| Formula | System | Theory | Remark | Eth (thermochemical, 0 K) [eV] |
|---|---|---|---|---|
| gas-phase reaction e + MoO2H2 → MoO2H⁺ + H + 2e with rearrangement of the fragment ion | - | ωB97M-V//ωB97X-D3(BJ) | not checked against measurements; unsure, as CCSD(T) disagrees | 10.78 |
| gas-phase EI fragmentation pathway GaCl(PH3) + e⁻ → Ga(PH3) + Cl⁺ + 2e⁻ | - | B2GP-PLYP-D3(BJ)//ωB97X-D3(BJ) | not checked against measurements | 17.55 |
| the gas-phase dissociative ionization e⁻ + AsH2(OEt) → AsH(OEt) + H⁺ + 2 e⁻ | - | PBE0-D3(BJ)//ωB97X-D3(BJ) | not checked against measurements | 16.51 |
| gas-phase dissociative ionization e⁻ + MgH(OiPr) → MgH + OiPr⁺ (rearranged) + 2 e⁻ | - | ωB97M-V//ωB97X-D3(BJ) | not checked against measurements | 9.79 |
| gas-phase dissociative electron attachment e⁻ + Sn(NHMe)(NEtMe) → Sn(NHMe) + NEtMe⁻ | - | PBE0-D3(BJ)//ωB97X-D3(BJ) | not checked against measurements | 2.01 |
| gas-phase dissociative ionization e⁻ + NiCp → Ni + Cp⁺ + 2 e⁻ | - | PBE0-D3(BJ)//ωB97X-D3(BJ) | not checked against measurements | 10.94 |
| gas-phase dissociative electron attachment e⁻ + AlMe2(SiCl3) → AlMe(SiCl3)⁻ + CH3 | - | PBE0-D3(BJ)//ωB97X-D3(BJ) | not checked against measurements | 1.30 |
| gas-phase dissociative electron attachment e⁻ + SnMe3(O2CH) → SnMe3 + O2CH⁻ | - | PBE0-D3(BJ)//ωB97X-D3(BJ) | not checked against measurements | 0.74 |
| gas-phase dissociative electron attachment e⁻ + ZnMe(NSi2H6) → Zn(NSi2H6) + CH3⁻ | - | CCSD(T)//ωB97X-D3(BJ) | not checked against measurements | 3.28 |
| the gas-phase dissociative electron attachment e⁻ + Hthd → (CH3)3CC(O)CHC(OH)C(CH2)(CH3)2⁻ (rearranged) + H | parent molecule: 2,2,6,6-tetramethyl-3,5-heptanedione (enol) | ωB97M-V//ωB97X-D3(BJ) | not checked against measurements | 1.53 |
| the gas-phase dissociative electron attachment e⁻ + V(NMe2)3 → V(NMe2)2⁻ + NMe2 | - | B2GP-PLYP-D3(BJ)//ωB97X-D3(BJ) | not checked against measurements; a ground state's spin is unsure | 2.91 |
| gas-phase dissociative electron attachment e⁻ + Sb(vinyl) → Sb + C2H3⁻ | - | PBE0-D3(BJ)//ωB97X-D3(BJ) | not checked against measurements | 1.99 |
| gas-phase dissociative ionization e⁻ + SeMe(SiH3) → Se(SiH3) + CH3⁺ + 2 e⁻ | - | r2SCAN-D4//ωB97X-D3(BJ) | not checked against measurements | 12.61 |
| gas-phase dissociative electron attachment e⁻ + BH(OiPr) → BH⁻ + OiPr | - | ωB97M-V//ωB97X-D3(BJ) | not checked against measurements | 4.95 |
| the gas-phase dissociative electron attachment e⁻ + RhI2 → RhI + I⁻ | - | CCSD(T)//ωB97X-D3(BJ) | not checked against measurements; a ground state's spin is unsure | -0.95 |
| EI fragmentation of gaseous Te(CF3) to Te⁺ (Te(CF3) + e⁻ → Te⁺ + CF3 + 2e⁻) | - | ωB97M-V//ωB97X-D3(BJ) | not checked against measurements | 11.20 |
| the gas-phase dissociative ionization e⁻ + Zr(OH)2 → Zr(OH)⁺ + OH + 2 e⁻ | - | ωB97M-V//ωB97X-D3(BJ) | not checked against measurements; a ground state's spin is unsure | 11.53 |
| the gas-phase dissociative ionization e⁻ + WO2F → WOF⁺ + O + 2 e⁻ | - | ωB97M-V//ωB97X-D3(BJ) | not checked against measurements | 15.82 |
| the gas-phase ion-pair formation e⁻ + WCl5(NEtMe) → WCl5⁻ + NEtMe⁺ (rearranged) + e⁻ | - | B2GP-PLYP-D3(BJ)//ωB97X-D3(BJ) | not checked against measurements | 4.47 |
| reaction HfF(NH3)(g) + e⁻ → Hf(NH3)(g) + F⁻(g) | - | B2GP-PLYP-D3(BJ)//ωB97X-D3(BJ) | not checked against measurements | 3.88 |
| the gas-phase dissociative electron attachment e⁻ + Se(OH) → Se⁻ + OH | - | B2GP-PLYP-D3(BJ)//ωB97X-D3(BJ) | not checked against measurements | 0.83 |
| gas-phase ion-pair formation e⁻ + MoCp(allyl)(CO) → MoCp(allyl)⁻ + CO⁺ + e⁻ | - | ωB97M-V//ωB97X-D3(BJ) | not checked against measurements; a ground state's spin is unsure | 15.24 |
| the gas-phase dissociative electron attachment e⁻ + LuCl → Lu + Cl⁻ | - | B2GP-PLYP-D3(BJ)//ωB97X-D3(BJ) | not checked against measurements; includes a large, rough spin-orbit shift; an atom's spin-orbit lowering may be too small | 2.21 |
| TiCl3⁻ formation from gaseous Ti(SiH3)Cl3 by electron-induced dipolar dissociation with loss of SiH3⁺ | - | CCSD(T)//ωB97X-D3(BJ) | not checked against measurements; some of this molecule's thresholds have a large triples correction | 7.96 |
| gas-phase dissociative ionization e⁻ + Nb(NtBu)Cl3 → NbCl3⁺ + NtBu + 2 e⁻ | - | ωB97M-V//ωB97X-D3(BJ) | not checked against measurements | 13.56 |
| the gas-phase dissociative electron attachment e⁻ + BCl2(OSiH3) → BCl2⁻ + SiH3O | - | CCSD(T)//ωB97X-D3(BJ) | not checked against measurements | 5.02 |
| the gas-phase dissociative ionization e⁻ + GeCp(OH) → Ge(OH)⁺ + Cp + 2 e⁻ | - | CCSD(T)//ωB97X-D3(BJ) | not checked against measurements | 9.71 |
| gas-phase dissociative ionization e⁻ + AlCl2(NEt2) → AlCl(NEt2) + Cl⁺ + 2 e⁻ | - | PBE0-D3(BJ)//ωB97X-D3(BJ) | not checked against measurements | 17.93 |
| gas-phase dissociative electron attachment e⁻ + AlH2(OMe) → AlH(OMe) + H⁻ | - | ωB97M-V//ωB97X-D3(BJ) | not checked against measurements | 2.88 |
| reaction ScCl3(OH2)(g) + e⁻ → ScCl2(OH2)(g) + Cl⁻(g) | - | PBE0-D3(BJ)//ωB97X-D3(BJ) | not checked against measurements | 1.62 |
| the gas-phase ion-pair formation e⁻ + SiH(NH2)2 → SiH(NH2)⁺ + NH2⁻ + e⁻ | - | B2GP-PLYP-D3(BJ)//ωB97X-D3(BJ) | not checked against measurements | 10.50 |
| reaction GeF4(PH3)(g) + e⁻ → GeF3(PH3)⁻(g, weakly bound fragment complex) + F(g) | - | B2GP-PLYP-D3(BJ)//ωB97X-D3(BJ) | not checked against measurements | 1.44 |